{"compound": "amorphous In-Ga oxide (In:Ga = 1:1)", "system": "In atom (neighbours O at 2.11, 2.14, 2.29, 2.31 and 2.35 Å; H at 1.80 Å; nearest metal Ga at 3.19 Å; 1.8 Å from the defect) at two interstitial H from a split H2 (charge 0; as one H on metal and a hydroxyl; the metals nearest to either H are In at 1.8 Å, Ga at 2.3 Å, In at 2.7 Å, In at 2.7 Å and In at 2.8 Å)", "method": "HSE06 ΔSCF on r2SCAN geometries", "remark": "not checked against measurements; a learned potential made the glass", "In 3d XPS binding energy shift vs. the mean over In atoms in the defect-free film [eV]": -0.38}
{"compound": "amorphous indium zinc oxide with an atomic In:Zn ratio of 2:1", "system": "In atom (with a share of the trapped electrons; neighbours O at 2.02, 2.06, 2.13 and 2.14 Å; nearest metal In at 3.05 Å; 3.73 Å from the defect) at an O vacancy (charge 0; the missing O was bonded to 3 In and 1 Zn; nearest metals In at 1.6 Å, Zn at 1.8 Å, In at 2.0 Å, In at 2.9 Å and In at 3.7 Å)", "method": "r2SCAN ΔSCF", "remark": "not checked against measurements; a learned potential made the glass; includes a lasting rearrangement of the glass", "In 3d XPS binding energy shift vs. the mean over In atoms in the defect-free film [eV]": 0.23}
{"compound": "a-In–Ga–Zn–O with cation ratio In:Ga:Zn = 2:3:1", "system": "In atom (with a share of the trapped electrons; neighbours O at 2.09, 2.16, 2.31 and 2.54 Å; nearest metal In at 2.83 Å; 4.63 Å from the defect) at interstitial H (charge -1; as a hydroxyl; nearest metals In at 2.6 Å, Ga at 2.6 Å, In at 2.7 Å, Ga at 2.8 Å and In at 2.8 Å)", "method": "HSE06 ΔSCF on r2SCAN geometries", "remark": "not checked against measurements; a learned potential made the glass; metals trap two of the electrons, and in HSE06 such forms are almost never as stable as charge +1; includes a lasting rearrangement of the glass; without the cell's charged background, about 0.2 eV higher per unit of positive charge", "In 3d XPS binding energy shift vs. the mean over In atoms in the defect-free film [eV]": -0.11}
{"compound": "a-In–Ga–Zn–O with cation ratio In:Ga:Zn = 1:1:2", "system": "In atom (with a share of the trapped electrons; neighbours O at 2.11 and 2.16 Å; nearest metal Ga at 3.18 Å; 2.97 Å from the defect) at interstitial H (charge -1; as a hydroxyl; nearest metals Ga at 2.3 Å, Zn at 2.4 Å, In at 3.0 Å, Ga at 3.1 Å and In at 3.1 Å)", "method": "r2SCAN ΔSCF", "remark": "not checked against measurements; a learned potential made the glass; it may ionize in a larger cell; metals trap two of the electrons, and in HSE06 such forms are almost never as stable as charge +1; without the cell's charged background, about 0.2 eV higher per unit of positive charge", "In 3d XPS binding energy shift vs. the mean over In atoms in the defect-free film [eV]": -0.80}
{"compound": "a-In–Ga–Zn–O with cation ratio In:Ga:Zn = 3:2:1", "system": "In atom (neighbours O at 2.02, 2.07, 2.18, 2.22, 2.30 and 2.50 Å; nearest metal In at 3.00 Å), defect-free, quenched sample 5", "method": "HSE06 ΔSCF on r2SCAN geometries", "remark": "not checked against measurements; a learned potential made the glass", "In 3d XPS binding energy shift vs. the mean over In atoms in the defect-free film [eV]": -0.10}
{"compound": "a-In–Ga–Zn–O with cation ratio In:Ga:Zn = 2:1:3", "system": "In atom (neighbours O at 2.03, 2.05, 2.11 and 2.12 Å; nearest metal Zn at 3.15 Å; 2.53 Å from the defect) at interstitial H (charge +1; as a hydroxyl; nearest metals In at 2.5 Å, In at 2.7 Å, In at 2.8 Å, Zn at 2.9 Å and Zn at 3.1 Å)", "method": "LAK ΔSCF on r2SCAN geometries", "remark": "not checked against measurements; a learned potential made the glass; without the cell's charged background, about 0.2 eV higher per unit of positive charge", "In 3d XPS binding energy shift vs. the mean over In atoms in the defect-free film [eV]": 0.58}
{"compound": "reduced-density amorphous InGaZnO₄ (ρ = 4.75 g cm⁻³)", "system": "metal with a share of the trapped electrons at an O vacancy (charge 0)", "method": "LAK ΔSCF on r2SCAN geometries", "remark": "not checked against measurements; a learned potential made the glass; some sites aren't minima in HSE06; some sites include a lasting rearrangement of the glass", "highest In 3d core-level shift among 34 In sites, relative to the mean In 3d binding energy of the defect-free film [eV]": 0.38, "In 3d binding energy shift scatter (1σ, 34 sites where the selected atom is In) [eV]": 0.35, "average In 3d chemical shift for indium bonded to 3 O (16 sites, relative to the mean indium binding energy in the defect-free film) [eV]": -0.14, "average In 3d chemical shift for indium bonded to 4 O (16 sites, relative to the mean indium binding energy in the defect-free film) [eV]": -0.30}
{"compound": "amorphous indium gallium oxide with an atomic In:Ga ratio of 3:1", "system": "In atom (neighbours O at 2.02, 2.28, 2.31, 2.35 and 2.55 Å; H at 1.72 Å; nearest metal In at 3.27 Å; 1.72 Å from the defect) at an O vacancy holding one H (charge -1; as H on metal; the missing O was bonded to 3 In and 1 Ga; nearest metals Ga at 1.7 Å, In at 1.9 Å, In at 2.4 Å, In at 2.5 Å and In at 3.6 Å)", "method": "LAK ΔSCF on r2SCAN geometries", "remark": "not checked against measurements; a learned potential made the glass; it may ionize in a larger cell; metals trap two of the electrons, and in HSE06 such forms are almost never as stable as charge +1; without the cell's charged background, about 0.2 eV higher per unit of positive charge", "In 3d XPS binding energy shift vs. the mean over In atoms in the defect-free film [eV]": 0.02}
{"compound": "a-In–Ga–Zn–O with cation ratio In:Ga:Zn = 4:1:1", "system": "In atom (with a share of the trapped electrons; neighbours O at 2.13, 2.15 and 2.23 Å; nearest metal In at 2.89 Å; 2.62 Å from the defect) at interstitial H (charge -1; as a hydroxyl; nearest metals In at 2.6 Å, In at 2.7 Å, In at 2.7 Å, In at 2.7 Å and In at 2.7 Å)", "method": "r2SCAN ΔSCF", "remark": "not checked against measurements; a learned potential made the glass; the structure isn't a minimum in HSE06; it may ionize in a larger cell; metals trap two of the electrons, and in HSE06 such forms are almost never as stable as charge +1; without the cell's charged background, about 0.2 eV higher per unit of positive charge", "In 3d XPS binding energy shift vs. the mean over In atoms in the defect-free film [eV]": -0.01}
{"compound": "non-crystalline In₂O₃", "system": "In atom (neighbours O at 2.06, 2.12, 2.19, 2.20 and 2.20 Å; nearest metal In at 3.24 Å), defect-free, quenched sample 6", "method": "LAK ΔSCF on r2SCAN geometries", "remark": "not checked against measurements; a learned potential made the glass", "In 3d XPS binding energy shift vs. the mean over In atoms in the defect-free film [eV]": 0.20}
{"compound": "amorphous indium zinc oxide with an atomic In:Zn ratio of 1:1", "system": "metal atom (of those within 4 Å) whose 1s level changes most at an O vacancy (charge +2)", "method": "HSE06 ΔSCF on r2SCAN geometries", "remark": "not checked against measurements; a learned potential made the glass; without the cell's charged background, about 0.2 eV higher per unit of positive charge; some sites aren't minima in HSE06; some sites include a lasting rearrangement of the glass", "In 3d binding energy minus its mean value in the defect-free film (averaged over 15 In sites) [eV]": 0.33, "lower end of the range of In 3d binding-energy shifts ΔEb at 15 In sites (zero at the In mean of the film without defects) [eV]": -0.34, "highest In 3d core-level shift among 15 In sites, relative to the mean In 3d binding energy of the defect-free film [eV]": 0.66, "average In 3d chemical shift for indium bonded to 4 O (5 sites, relative to the mean indium binding energy in the defect-free film) [eV]": 0.45, "average In 3d chemical shift for indium bonded to 5 O (8 sites, relative to the mean indium binding energy in the defect-free film) [eV]": 0.34}
{"compound": "a-In–Ga–Zn–O with cation ratio In:Ga:Zn = 2:1:1", "system": "In atom (with a share of the trapped electrons; neighbours O at 2.19, 2.22, 2.23 and 2.27 Å; H at 2.06 Å; nearest metal In at 2.79 Å; 1.83 Å from the defect) at an O vacancy holding one H (charge -1; as H on metal; the missing O was bonded to 3 In and 1 Zn; nearest metals In at 1.8 Å, In at 2.1 Å, Zn at 2.2 Å, In at 2.3 Å and Ga at 3.2 Å)", "method": "r2SCAN ΔSCF", "remark": "not checked against measurements; a learned potential made the glass; it may ionize in a larger cell; metals trap two of the electrons, and in HSE06 such forms are almost never as stable as charge +1; without the cell's charged background, about 0.2 eV higher per unit of positive charge", "In 3d XPS binding energy shift vs. the mean over In atoms in the defect-free film [eV]": -0.67}
{"compound": "a-In–Ga–Zn–O with cation ratio In:Ga:Zn = 10:1:1", "system": "In atom (with a share of the trapped electrons; neighbours O at 2.11, 2.14, 2.26 and 2.27 Å; nearest metal In at 3.11 Å; 1.75 Å from the defect) at an O vacancy with one H 3.1 Å away (charge -1; as H on metal; the missing O was bonded to 4 In; the metals nearest to the vacant site are In at 1.7 Å, In at 1.9 Å, In at 2.2 Å, In at 3.1 Å and In at 3.7 Å)", "method": "HSE06 ΔSCF on r2SCAN geometries", "remark": "not checked against measurements; a learned potential made the glass; it may ionize in a larger cell; metals trap two of the electrons, and in HSE06 such forms are almost never as stable as charge +1; without the cell's charged background, about 0.2 eV higher per unit of positive charge", "In 3d XPS binding energy shift vs. the mean over In atoms in the defect-free film [eV]": -0.71}
{"compound": "amorphous HfO2 on amorphous In2O3", "system": "In atom (bonded to 5 O at 2.08 to 2.21 Å and 1 N at 2.27 Å; bonded to the added N; 3.4 Å into the amorphous In2O3 from the interface) at an O vacancy with added N (charge +5; 1.6 Å into the amorphous In2O3 from the interface) in a stack", "method": "PBEsol ΔSCF on HSE06 geometries", "remark": "atoms' shifts narrowly missed their lab check; one small model of the interface; includes a wider rearrangement of the stack; atoms move off their sites", "In 3d core-electron binding energy shift (ΔCEBE), zeroed at the interior average of the amorphous In₂O₃ film without the defect [eV]": 0.29, "initial-state In 3d CLS vs. the mean line of the defect-free a-In₂O₃ interior [eV]": 0.31, "In 3d final-state shift, referenced to the mean peak position in the interior of the pristine amorphous In₂O₃ [eV]": -0.02}
{"compound": "amorphous In-Ga oxide (In:Ga = 2:1)", "system": "In atom (with a share of the trapped electrons; neighbours O at 2.05, 2.20, 2.28 and 2.52 Å; nearest metal In at 2.97 Å; 1.61 Å from the defect) at an O vacancy with one H 4.1 Å away (charge -1; as H on metal; the missing O was bonded to 1 In and 2 Ga; the metals nearest to the vacant site are In at 1.6 Å, In at 1.6 Å, In at 2.9 Å, In at 3.2 Å and Ga at 3.5 Å)", "method": "r2SCAN ΔSCF", "remark": "not checked against measurements; a learned potential made the glass; metals trap two of the electrons, and in HSE06 such forms are almost never as stable as charge +1; without the cell's charged background, about 0.2 eV higher per unit of positive charge", "In 3d XPS binding energy shift vs. the mean over In atoms in the defect-free film [eV]": -0.24}